Relaxed structures from a DFT study of a Si vacancy near the interface of HfO2/SiO2 on Si(110)

They can include metastable forms and reference structures, such as a clean host or a free molecule. Learned potentials proposed many of the starting structures, and made any amorphous part.

A periodic cell (H4Hf34O130Si121, charge -2), relaxed in r2SCAN:
289
Lattice="10.8885 0 0 0 11.549 0 -0.6497 0.8591 35.8661" pbc="T T T"
Si 2.436 5.837 0.175
Si 8.05 5.979 0.281
Si 1.209 7.891 0.322
Si 6.744 7.957 0.266
Si 2.574 9.849 0.257
Si 7.943 10.019 0.34
Si 6.787 3.942 0.355
Si 6.529 0.356 0.52
Si 8.131 2.032 0.53
Si 2.621 2.115 0.473
Si 1.141 3.921 0.532
Si 1.259 0.211 0.57
Si 3.96 5.942 2.087
Si 5.338 7.889 2.19
Si 3.917 9.782 2.228
Si 5.388 4.046 2.287
Si 9.367 5.956 2.274
Si 10.757 7.893 2.286
Si 9.363 9.833 2.269
Si 5.216 0.186 2.397
Si 9.463 2.079 2.432
Si 3.961 2.159 2.383
Si 10.729 4.034 2.441
Si 10.799 0.153 2.466
Si 2.628 5.962 4.126
Si 6.673 0.164 4.245
Si 8.041 5.972 4.217
Si 1.223 7.868 4.216
Si 6.651 7.872 4.17
Si 2.599 9.775 4.209
Si 8.033 9.786 4.215
Si 1.276 0.167 4.331
Si 2.577 2.138 4.283
Si 8.023 2.096 4.285
Si 6.692 4.047 4.251
Si 1.236 4.068 4.308
Si 3.954 5.951 6.112
Si 5.318 7.87 6.111
Si 3.968 9.79 6.139
Si 9.402 9.792 6.149
Si 5.313 0.179 6.152
Si 10.765 0.174 6.206
Si 3.962 2.114 6.182
Si 9.401 2.105 6.214
Si 5.327 4.033 6.176
Si 10.756 4.047 6.226
Si 9.387 5.965 6.152
Si -0.108 7.866 6.162
Si 6.65 7.884 8.045
Si 2.604 2.107 8.108
Si 1.234 4.022 8.15
Si 6.678 4.015 8.121
Si 2.628 5.92 8.091
Si 8.015 5.963 8.062
Si 1.273 7.869 8.076
Si 2.615 9.801 8.077
Si 8.021 9.801 8.066
Si 1.254 11.714 8.1
Si 6.665 11.738 8.069
Si 8.053 2.099 8.162
Si 9.445 5.965 9.918
Si -0.119 7.903 9.966
Si 5.258 7.884 9.95
Si 9.395 9.818 9.975
Si -0.073 11.692 10.015
Si 5.279 11.752 9.966
Si 3.891 2.116 10.085
Si 9.471 2.052 10.077
Si -0.132 4.038 10.082
Si 5.399 3.951 10.114
Si 3.999 5.9 10.052
Si 3.916 9.834 10.057
Si 8.1 5.933 11.804
Si 6.702 7.81 11.774
Si 6.721 11.755 11.8
Si 2.299 2.118 11.894
Si 7.032 3.854 11.937
Si 2.55 5.952 11.932
Si 1.28 7.931 11.859
Si 8.004 9.77 11.887
Si 2.466 9.955 11.963
Si 1.064 4.116 12.121
Si 0.918 11.748 12.12
Si 8.373 1.849 12.172
Si 5.429 4.044 13.546
Si 5.194 0.408 13.551
Si 3.848 2.309 13.576
Si 5.312 7.932 13.636
Si 4.056 5.936 13.735
Si 9.372 6.076 13.73
Si -0.145 7.974 13.691
Si 4.096 9.91 13.683
Si 9.334 9.903 13.858
Si 10.449 3.994 14.057
Si 9.485 0.776 14.214
H 5.926 0.692 14.793
H 8.38 6.264 14.837
O 6.175 8.142 15.023
O 3.307 2.728 15.13
O 0.768 7.798 15.112
O 0.012 1.04 15.155
O 5.635 3.934 15.235
O 3.492 5.433 15.25
O 8.548 9.252 15.203
O 3.821 9.74 15.322
O 8.288 1.046 15.396
O 0.365 4.387 15.554
Si 4.093 4.002 15.815
Si 7.111 9.095 15.902
O 0.171 10.148 16.001
O 6.592 10.617 16.173
Si 0.727 11.637 16.227
Si 0.758 8.704 16.421
O 2.35 11.536 16.39
Si 7.486 11.901 16.617
Si 3.196 10.164 16.714
Si -0.015 4.483 17.082
O 2.188 8.95 17.129
O 4.012 3.911 17.426
O 9.504 5.323 17.403
O 7.125 8.389 17.354
O 6.511 1.339 17.508
O -0.175 8.145 17.604
O -0.292 3.022 17.747
O 8.599 11.37 17.682
O 0.299 0.477 17.765
O 1.149 5.189 17.99
O 4.202 10.239 18.003
Si 0.437 1.874 18.565
Si 8.689 5.743 18.7
O 7.094 5.86 18.665
Si 6.515 1.791 19.068
O 1.943 2.227 19.061
O 9.001 7.322 19.176
Hf 6.87 7.953 19.186
Si 10.474 8.054 19.172
O 7.275 3.181 19.279
Hf 3.645 3.707 19.323
Si 4.159 9.644 19.527
Hf 9.221 11.205 19.486
Si 1.275 5.58 19.569
O 4.759 8.066 19.578
O 5.004 2.049 19.741
O 2.86 5.633 19.86
O 0.617 7.037 19.882
O 7.752 9.634 19.877
O 7.327 0.674 19.975
O -0.278 1.353 19.966
O 10.399 9.472 19.969
O 9.013 4.961 20.093
O 2.695 9.864 20.158
O 5.016 4.784 20.438
O 0.599 4.414 20.463
O 5.222 10.323 20.543
Hf 6.991 4.565 20.672
O 6.631 6.726 20.996
Hf 1.611 1.528 21.148
O 3.017 2.991 21.158
Hf 4.421 6.659 21.305
Hf 6.91 10.774 21.504
O 9.018 11.275 21.551
Hf 10.09 4.658 21.908
O 3.17 12.062 21.877
Hf 4.608 2.1 21.965
O 6.39 3.077 22.036
O 3.05 7.98 21.988
O 0.717 11.245 22.015
O 9.502 7.448 22.066
Hf 2.455 10.022 22.14
Hf 9.94 9.427 22.213
O 8.066 5.039 22.506
O 7.741 9.209 22.571
O 5.686 12 22.617
O 9.429 2.884 22.693
O 3.406 5.598 22.754
Hf 7.686 7.129 22.792
O 0.995 2.241 22.875
O 0.91 8.793 22.937
O 0.503 5.581 22.971
O 5.567 7.426 23.077
Hf 10.118 0.887 23.222
Hf 1.774 7.001 23.427
O 3.76 2.909 23.724
Hf 7.571 2.931 23.728
O 3.79 10.019 23.742
O 8.238 1.001 23.928
O 9.761 10.486 23.887
O 5.979 4.713 24.425
Hf 4.01 4.852 24.491
Hf 4.875 8.495 24.601
Hf 4.984 11.676 24.552
Hf 1.92 2.299 24.749
O 8.32 6.767 24.742
O 6.285 10.124 24.654
O 6.035 1.897 24.776
O 3.315 7.129 24.819
O 0.202 1.121 25.005
O 3.147 0.768 25.258
O 2.078 4.29 25.253
O 0.672 6.816 25.355
Hf 8.279 10.552 25.404
O 7.952 3.539 25.632
Hf 7.147 5.464 25.996
O 5.857 7.097 25.993
O 9.741 9.247 26.017
Hf 9.791 7.362 26.108
O 8.872 12.034 26.498
O 3.89 5.423 26.634
O 4.497 9.246 26.604
O 5.292 11.821 26.629
Hf 6.445 2.354 26.72
Hf 1.748 5.68 26.782
O 1.606 2.052 26.882
Hf -0.102 12.065 27.039
O 7.384 9.813 27.073
O 4.401 2.569 27.18
O 8.579 6.149 27.316
Hf 3.267 0.795 27.402
O 6.224 4.292 27.384
O 1.743 10.84 27.372
Hf 4.455 7.345 27.453
O 0.143 4.669 27.554
O 2.441 7.549 27.596
Hf 5.734 10.201 27.904
O -0.132 7.422 27.979
Hf 1.117 9.044 28.253
Hf 4.397 4.187 28.406
O 6.823 1.696 28.516
O -0.425 1.757 28.476
O 2.458 4.559 28.46
O -0.502 10.451 28.471
Hf 1.041 3.044 28.699
O 5.364 8.501 28.935
Hf 9.776 5.682 28.96
O 4.896 6.064 29.024
O 4.311 11.444 29.008
O 2.637 1.832 29.26
O 8.033 11.315 29.621
O 8.259 4.631 29.716
Si 9.49 10.64 29.818
Si 7.315 1.182 29.952
O 0.199 4.354 30.117
O 1.732 8.967 30.064
O 4.686 3.302 30.302
O 9.154 9.176 30.313
Hf 4.113 1.146 30.587
O 8.356 2.201 30.626
O 9.749 6.755 30.628
Hf 5.355 7.215 30.634
O 6.041 0.926 30.906
O -0.492 11.47 30.861
Si 8.181 3.753 31.064
O 7.223 7.512 31.054
Si 8.782 7.898 31.204
O 3.991 8.405 31.359
Si 2.395 8.481 31.48
O 0.425 2.308 31.591
Si 0.063 3.897 31.687
Si 5.193 4.043 31.709
O 4.82 5.59 31.705
O 6.794 3.911 31.867
O 1.811 7.024 31.878
Si -0.222 0.895 32.108
O 9.402 4.093 32.099
O 3.304 11.754 32.102
O 1.129 4.642 32.64
O 9.016 8.339 32.741
O 1.988 9.499 32.654
O 4.439 3.084 32.802
O 9.296 1.124 32.924
Si 2.287 11.016 33.129
O 0.874 11.787 33.075
Si 1.308 6.184 33.16
O -0.17 6.609 33.62
Si 9.605 7.671 34.074
Si 4.385 3.036 34.443
O 2.293 6.403 34.444
Si 8.995 1.147 34.51
O 2.76 10.937 34.683
O 8.178 2.488 34.925
O 2.841 3.04 34.916
O 5.149 4.388 34.935
O 8.445 6.875 34.864
H 5.198 8.788 34.933
O 8.214 11.32 34.888
O 5.078 1.668 34.978
O -0.588 8.818 34.978
O -0.465 1.241 35.216
H -0.44 4.608 35.245

A periodic cell (H4Hf34O130Si121, charge -2), relaxed in r2SCAN:
289
Lattice="10.8885 0 0 0 11.549 0 -0.6497 0.8591 35.8661" pbc="T T T"
Si 2.417 5.852 0.137
Si 8.017 5.99 0.197
Si 6.705 7.965 0.208
Si 2.548 9.858 0.239
Si 6.755 3.944 0.265
Si 1.194 7.903 0.299
Si 7.914 10.014 0.298
Si 8.1 2.033 0.44
Si 2.586 2.116 0.413
Si 1.223 0.216 0.52
Si 6.505 0.349 0.478
Si 1.118 3.932 0.45
Si 3.934 5.963 2.03
Si 5.309 7.907 2.137
Si 5.356 4.064 2.196
Si 9.329 5.972 2.194
Si 10.722 7.907 2.24
Si 3.888 9.798 2.195
Si 9.332 9.842 2.222
Si 5.185 0.198 2.349
Si 9.437 2.091 2.325
Si 3.935 2.172 2.312
Si 10.693 4.049 2.342
Si 10.762 0.162 2.409
Si 2.594 5.991 4.054
Si 8.008 5.995 4.139
Si 6.621 7.896 4.116
Si 6.642 0.179 4.187
Si 7.981 2.114 4.152
Si 2.542 2.154 4.206
Si 1.209 4.09 4.195
Si 6.659 4.069 4.152
Si 1.187 7.891 4.164
Si 2.562 9.794 4.163
Si 8 9.805 4.166
Si 1.238 0.184 4.273
Si 9.368 2.126 6.047
Si 3.925 5.995 6.028
Si 5.278 0.191 6.095
Si 10.722 0.19 6.147
Si 3.932 2.129 6.1
Si 5.279 4.065 6.06
Si 10.717 4.069 6.085
Si 9.36 5.999 6.069
Si 5.289 7.906 6.059
Si 10.746 7.906 6.107
Si 3.927 9.816 6.092
Si 9.353 9.81 6.109
Si 7.983 2.125 7.937
Si 2.572 2.108 8.019
Si 1.24 4.06 7.956
Si 6.635 4.063 7.979
Si 2.569 5.987 7.977
Si 7.978 6.003 7.968
Si 1.234 7.93 8.02
Si 6.592 7.906 8.019
Si 7.996 9.811 8.05
Si 6.638 11.739 8.008
Si 2.6 9.854 8.052
Si 1.195 11.737 8.057
Si 9.441 2.125 9.75
Si -0.161 4.083 9.806
Si 9.406 6.023 9.824
Si 5.245 4.038 9.887
Si -0.133 7.937 9.932
Si 5.181 7.897 9.937
Si 3.908 2.104 9.966
Si 3.863 5.938 9.963
Si 9.371 9.846 9.972
Si -0.119 11.741 9.992
Si 5.354 11.776 9.979
Si 3.895 9.877 10.058
Si 6.8 4.093 11.644
Si 8.256 2.283 11.724
Si 8.035 6.054 11.701
Si 6.875 0.323 11.835
Si 2.342 2.003 11.751
Si 1.027 3.916 11.812
Si 6.639 7.931 11.763
Si 2.463 5.896 11.928
Si 1.22 7.872 11.865
Si 8.053 9.798 11.946
Si 2.412 9.94 11.963
Si 0.876 11.747 12.126
Si 9.934 3.324 13.091
Si 5.374 4.122 13.444
Si 5.258 0.531 13.493
Si 3.829 2.371 13.471
Si 9.326 5.633 13.592
Si 4.11 10.036 13.632
Si -0.231 7.632 13.681
Si 5.294 8.036 13.678
Si 4.017 5.991 13.755
Si 9.445 9.614 13.877
H 8.365 5.686 14.739
H 5.878 0.808 14.802
O 3.303 2.739 15.048
Si 10.04 2.231 15.143
O 5.643 3.933 15.127
O 0.667 7.66 15.136
O 6.163 8.355 15.057
O 3.494 5.426 15.268
O 8.661 9.049 15.31
O 3.913 10.055 15.295
O 0.367 1.208 15.581
O 8.638 1.572 15.76
Si 4.119 3.977 15.771
O 10.537 3.65 15.875
Si 7.194 9.245 15.921
O 6.97 10.876 15.95
O 0.304 10.148 16.113
Si 0.833 8.63 16.386
Si 0.851 11.588 16.544
Si 7.735 0.555 16.688
Si 3.303 10.097 16.747
O 2.439 11.481 16.804
O 2.356 8.785 16.921
Si 10.445 4.223 17.345
O 4.073 3.823 17.386
O 9.195 5.236 17.462
O 6.995 8.717 17.454
O 6.645 1.39 17.596
O 0.012 8.124 17.675
O 8.723 11.396 17.755
O 0.825 5.014 17.967
O 4.316 10.055 18.022
O 0.301 11.942 18.075
O 10.234 2.886 18.253
O 6.968 6.071 18.739
Si 0.404 1.848 18.828
Si 8.548 5.884 18.758
O 1.929 2.285 19.109
O 8.992 7.445 19.1
Si 6.622 1.825 19.16
Si -0.345 8.014 19.213
O 7.279 3.277 19.348
Hf 3.715 3.674 19.305
Hf 6.841 8.173 19.277
Si 1.152 5.391 19.528
Hf 9.4 11.16 19.539
O 4.646 7.908 19.622
Si 4.244 9.525 19.556
O 2.741 5.415 19.671
O 5.097 2.008 19.819
O 0.547 6.864 19.915
O 8.033 9.675 19.976
O 7.469 0.727 20.051
O -0.297 9.41 20.054
O 8.945 5.137 20.151
O -0.17 1.293 20.259
O 2.902 9.996 20.282
O 5.602 9.983 20.363
O 0.504 4.29 20.523
O 4.995 4.867 20.489
Hf 6.965 4.643 20.74
O 6.673 6.839 21.078
O 3.118 2.97 21.178
Hf 1.711 1.535 21.273
Hf 4.515 6.72 21.424
Hf 7.074 10.804 21.541
O 9.141 11.264 21.615
Hf 4.681 2.101 22.036
Hf 10.074 4.772 21.956
O 3.074 7.996 22.036
O 6.428 3.109 22.074
O 9.556 7.413 22.137
O 0.809 11.223 22.13
O 3.248 12.071 22.06
Hf 10.023 9.415 22.289
Hf 2.503 10.028 22.254
O 8.03 5.072 22.575
O 5.736 11.926 22.581
O 7.834 9.236 22.668
O 9.493 2.98 22.768
O 3.44 5.612 22.805
Hf 7.726 7.162 22.864
O 1.055 2.25 22.952
O 0.569 5.574 23.005
O 0.956 8.778 23.036
Hf 10.164 0.919 23.242
O 5.599 7.435 23.163
Hf 1.823 6.988 23.486
O 3.79 2.93 23.776
Hf 7.628 2.973 23.751
O 3.821 10.001 23.833
O 8.265 1.032 23.872
O 9.83 10.52 23.944
O 6.002 4.715 24.485
Hf 4.035 4.857 24.544
Hf 5.021 11.669 24.57
Hf 4.915 8.496 24.704
O 6.317 10.118 24.696
O 6.061 1.887 24.753
Hf 1.967 2.305 24.812
O 8.348 6.746 24.799
O 3.357 7.132 24.882
O 0.228 1.151 25.045
O 3.191 0.759 25.296
O 2.112 4.296 25.314
O 0.711 6.797 25.397
Hf 8.317 10.515 25.425
O 7.973 3.525 25.675
O 9.768 9.206 26.028
Hf 7.17 5.451 26.054
O 5.895 7.098 26.066
Hf 9.828 7.327 26.149
O 8.893 12.02 26.488
O 5.345 11.813 26.648
Hf 6.454 2.334 26.721
O 3.921 5.429 26.689
O 4.535 9.252 26.681
Hf 1.775 5.68 26.842
O 1.642 2.038 26.926
Hf -0.077 12.065 27.049
O 7.425 9.786 27.099
O 4.414 2.563 27.18
Hf 3.303 0.776 27.434
O 6.249 4.27 27.421
O 8.606 6.133 27.364
O 1.767 10.837 27.393
Hf 4.489 7.345 27.524
O 0.168 4.652 27.588
O 2.478 7.552 27.646
O -0.086 7.395 28.009
Hf 5.8 10.203 27.966
Hf 1.14 9.042 28.269
Hf 4.422 4.175 28.422
O -0.41 1.75 28.489
O 6.827 1.697 28.524
O 2.479 4.545 28.507
O -0.497 10.436 28.453
Hf 1.065 3.027 28.735
Hf 9.801 5.663 29
O 5.427 8.496 28.991
O 4.352 11.444 29.037
O 4.921 6.049 29.073
O 2.664 1.816 29.293
O 8.023 11.309 29.595
O 8.269 4.638 29.759
Si 9.476 10.614 29.786
Si 7.325 1.182 29.957
O 0.207 4.333 30.145
O 1.748 8.986 30.08
O 9.097 9.143 30.232
O 4.73 3.292 30.294
Hf 4.135 1.145 30.625
O 8.375 2.197 30.618
O 9.783 6.758 30.648
Hf 5.377 7.191 30.686
O -0.501 11.424 30.84
O 6.068 0.919 30.928
Si 8.191 3.739 31.091
O 7.245 7.462 31.111
Si 8.795 7.897 31.195
O 4.001 8.388 31.376
Si 2.405 8.464 31.487
O 0.429 2.275 31.588
Si 0.07 3.865 31.711
Si 5.208 4.017 31.715
O 4.83 5.562 31.743
O 1.815 6.997 31.839
O 6.805 3.879 31.899
Si -0.227 0.854 32.085
O 9.412 4.062 32.13
O 3.305 11.715 32.101
O 4.418 3.017 32.749
O 1.13 4.628 32.655
O 9.065 8.412 32.7
O 1.993 9.459 32.677
O 9.279 1.079 32.876
Si 1.302 6.184 33.137
Si 2.283 10.986 33.128
O 0.864 11.744 33.054
O -0.173 6.632 33.583
Si 9.606 7.704 34.035
Si 4.349 3 34.394
O 2.292 6.428 34.41
Si 8.961 1.13 34.456
O 2.757 10.935 34.678
O 8.127 2.472 34.829
O 8.415 6.91 34.781
O 8.188 11.305 34.844
O 5.039 1.638 34.938
O 2.802 3.018 34.85
O 5.115 4.364 34.851
H 5.157 8.815 34.877
O -0.601 8.839 34.955
H -0.443 4.622 35.148
O -0.502 1.254 35.166

A periodic cell (H4Hf34O130Si121, charge -1, net moment 1 μB), relaxed in r2SCAN:
289
Lattice="10.8885 0 0 0 11.549 0 -0.6497 0.8591 35.8661" pbc="T T T"
Si 2.434 5.833 0.174
Si 8.051 5.976 0.283
Si 1.21 7.889 0.322
Si 6.745 7.954 0.266
Si 2.574 9.846 0.256
Si 7.941 10.016 0.339
Si 6.789 3.939 0.359
Si 6.53 0.354 0.524
Si 8.132 2.029 0.535
Si 2.62 2.113 0.476
Si 1.141 3.918 0.535
Si 1.26 0.207 0.573
Si 3.962 5.938 2.087
Si 5.34 7.885 2.189
Si 3.919 9.778 2.23
Si 5.39 4.043 2.291
Si 9.37 5.953 2.277
Si 10.76 7.89 2.29
Si 9.366 9.83 2.269
Si 5.217 0.182 2.404
Si 9.467 2.075 2.436
Si 3.964 2.155 2.385
Si 10.731 4.03 2.446
Si 10.801 0.148 2.469
Si 2.631 5.958 4.124
Si 8.045 5.969 4.219
Si 1.227 7.864 4.218
Si 6.655 7.867 4.168
Si 2.604 9.771 4.212
Si 8.036 9.782 4.215
Si 1.28 0.162 4.331
Si 6.677 0.16 4.25
Si 2.58 2.133 4.284
Si 8.025 2.092 4.287
Si 6.696 4.043 4.253
Si 1.241 4.063 4.31
Si 3.958 5.947 6.107
Si 5.321 7.865 6.106
Si 3.974 9.786 6.141
Si 9.405 9.786 6.148
Si 5.317 0.175 6.159
Si 10.769 0.167 6.204
Si 3.967 2.109 6.181
Si 9.406 2.098 6.215
Si 5.331 4.029 6.176
Si 10.759 4.04 6.226
Si 9.393 5.961 6.154
Si -0.102 7.863 6.166
Si 6.654 7.876 8.039
Si 2.61 2.099 8.107
Si 1.244 4.016 8.145
Si 6.681 4.007 8.12
Si 2.632 5.918 8.084
Si 8.018 5.955 8.061
Si 1.282 7.87 8.08
Si 2.629 9.802 8.085
Si 8.024 9.793 8.063
Si 1.26 11.708 8.095
Si 6.672 11.732 8.077
Si 8.058 2.093 8.163
Si 9.451 5.966 9.917
Si 5.259 7.881 9.939
Si 4.005 5.895 10.038
Si -0.114 7.903 9.967
Si 9.395 9.813 9.972
Si -0.066 11.68 10.007
Si 5.306 11.752 9.989
Si 9.477 2.04 10.079
Si 3.9 2.104 10.082
Si 5.399 3.944 10.111
Si -0.137 4.033 10.068
Si 3.93 9.835 10.068
Si 8.079 5.928 11.782
Si 6.69 7.808 11.764
Si 2.322 2.054 11.901
Si 7.019 3.848 11.941
Si 2.581 5.964 11.935
Si 1.283 7.919 11.86
Si 8.002 9.758 11.883
Si 6.733 11.755 11.851
Si 2.483 9.936 11.977
Si 1.148 4.085 12.055
Si 0.913 11.707 12.116
Si 8.394 1.866 12.182
Si 5.193 0.397 13.595
Si 3.849 2.296 13.592
Si 5.422 4.034 13.555
Si 5.326 7.926 13.638
Si 4.068 5.934 13.749
Si 9.292 6.166 13.732
Si -0.124 7.991 13.701
Si 4.102 9.892 13.707
Si 9.315 9.866 13.854
Si 10.614 4.275 13.984
Si 9.467 0.7 14.216
H 5.895 0.688 14.851
H 8.353 6.248 14.887
O 6.213 8.128 15.006
O 0.007 1.084 15.075
O 3.287 2.736 15.127
O 0.736 7.799 15.139
O 5.625 3.925 15.241
O 3.485 5.43 15.25
O 8.568 9.225 15.213
O 3.854 9.677 15.343
O 8.291 1.026 15.387
O 0.343 4.389 15.543
Si 4.083 4 15.83
Si 7.125 9.077 15.918
O 0.191 10.2 15.904
Si 0.769 11.685 16.139
O 6.62 10.603 16.177
O 2.394 11.547 16.265
Si 0.723 8.762 16.418
Si 7.499 11.894 16.636
Si 3.199 10.176 16.703
Si -0.037 4.5 17.092
O 2.149 9.004 17.13
O 3.994 3.909 17.431
O 9.479 5.336 17.384
O 7.125 8.366 17.355
O 6.514 1.331 17.508
O -0.239 8.254 17.596
O 0.374 0.526 17.666
O -0.297 3.034 17.727
O 8.633 11.39 17.684
O 1.131 5.225 17.959
O 4.18 10.265 18.006
Si 0.445 1.875 18.533
Si 8.669 5.75 18.697
O 7.076 5.862 18.656
Si 6.495 1.79 19.072
O 1.93 2.253 19.061
O 8.99 7.324 19.171
Hf 6.844 7.95 19.2
Si 10.446 8.086 19.168
O 7.261 3.179 19.275
Hf 3.634 3.713 19.341
Si 1.267 5.609 19.548
Si 4.138 9.658 19.533
Hf 9.175 11.203 19.521
O 4.744 8.081 19.57
O 4.985 2.053 19.736
O 2.85 5.643 19.84
O 0.622 7.075 19.833
O -0.28 1.313 19.909
O 7.715 9.636 19.878
O 7.296 0.667 19.979
O 10.367 9.486 19.991
O 8.996 4.959 20.079
O 2.671 9.873 20.158
O 0.577 4.451 20.436
O 5.003 4.791 20.448
O 5.194 10.333 20.557
Hf 6.977 4.562 20.673
O 6.623 6.73 20.991
Hf 1.594 1.522 21.147
O 2.999 2.994 21.161
Hf 4.412 6.669 21.325
Hf 6.879 10.772 21.53
O 8.986 11.285 21.571
Hf 10.079 4.667 21.902
O 3.154 12.066 21.875
Hf 4.589 2.11 21.984
O 6.377 3.078 22.033
O 3.035 7.987 21.986
O 0.695 11.248 22.016
O 9.496 7.448 22.068
Hf 2.442 10.025 22.148
Hf 9.928 9.431 22.231
O 8.056 5.043 22.497
O 7.729 9.205 22.569
O 5.667 12.009 22.626
O 9.42 2.89 22.68
O 3.397 5.603 22.755
Hf 7.679 7.128 22.798
O 0.985 2.24 22.872
O 0.899 8.797 22.946
O 0.498 5.579 22.965
O 5.556 7.432 23.072
Hf 10.106 0.897 23.24
Hf 1.761 7.003 23.435
O 3.748 2.918 23.727
Hf 7.56 2.939 23.732
O 3.781 10.023 23.745
O 8.229 1.017 23.94
O 9.746 10.493 23.898
O 5.973 4.721 24.423
Hf 4.003 4.866 24.502
Hf 4.869 8.501 24.608
Hf 4.975 11.682 24.567
O 8.314 6.768 24.741
O 6.28 10.129 24.653
O 6.021 1.907 24.779
Hf 1.91 2.308 24.756
O 3.313 7.13 24.815
O 0.193 1.133 25.013
O 3.139 0.777 25.262
O 2.071 4.298 25.258
O 0.668 6.819 25.353
Hf 8.27 10.553 25.425
O 7.944 3.546 25.632
Hf 7.141 5.468 26.002
O 5.85 7.101 25.992
O 9.732 9.247 26.023
Hf 9.787 7.362 26.111
O 8.867 12.039 26.509
O 3.883 5.428 26.639
O 4.493 9.25 26.607
O 5.289 11.826 26.636
Hf 6.439 2.36 26.726
Hf 1.739 5.686 26.793
O 1.599 2.059 26.888
O 7.374 9.814 27.085
Hf -0.107 12.069 27.051
O 4.395 2.575 27.182
O 8.574 6.153 27.319
Hf 3.26 0.804 27.41
O 6.217 4.297 27.386
O 1.739 10.846 27.378
Hf 4.451 7.348 27.46
O 0.137 4.67 27.56
O 2.439 7.555 27.597
Hf 5.724 10.205 27.915
O -0.128 7.419 27.976
Hf 1.114 9.048 28.258
Hf 4.391 4.189 28.414
O 6.817 1.708 28.523
O -0.427 1.758 28.49
O 2.453 4.566 28.467
O -0.506 10.451 28.478
Hf 1.036 3.05 28.707
O 5.356 8.505 28.942
Hf 9.77 5.685 28.966
O 4.892 6.066 29.029
O 4.304 11.448 29.014
O 2.636 1.841 29.263
O 8.033 11.326 29.62
O 8.254 4.637 29.724
Si 9.485 10.644 29.824
Si 7.313 1.19 29.957
O 0.194 4.36 30.124
O 1.73 8.968 30.068
O 4.683 3.306 30.309
O 9.139 9.183 30.321
Hf 4.111 1.151 30.593
O 8.352 2.207 30.635
O 9.748 6.763 30.63
Hf 5.35 7.216 30.641
O 6.038 0.929 30.91
O -0.492 11.468 30.869
Si 8.177 3.759 31.073
O 7.217 7.511 31.065
Si 8.776 7.901 31.209
O 3.989 8.41 31.369
Si 2.392 8.485 31.485
O 0.422 2.312 31.593
Si 0.059 3.9 31.692
Si 5.19 4.048 31.715
O 4.812 5.593 31.714
O 6.791 3.918 31.877
O 1.809 7.027 31.884
Si -0.221 0.897 32.11
O 9.4 4.099 32.107
O 3.304 11.758 32.109
O 1.127 4.642 32.647
O 9.016 8.338 32.748
O 1.981 9.503 32.659
O 4.439 3.085 32.81
O 9.297 1.126 32.93
Si 2.285 11.02 33.131
O 0.873 11.795 33.085
Si 1.309 6.184 33.163
O -0.164 6.61 33.636
Si 9.605 7.67 34.078
Si 4.384 3.036 34.447
O 2.297 6.399 34.45
Si 8.993 1.145 34.512
O 2.76 10.936 34.688
O 8.177 2.486 34.932
O 2.84 3.039 34.924
O 5.146 4.387 34.947
O 8.447 6.872 34.871
H 5.194 8.784 34.938
O 8.212 11.318 34.891
O 5.075 1.667 34.99
O -0.595 8.817 34.99
O -0.472 1.238 35.23
H -0.448 4.603 35.256
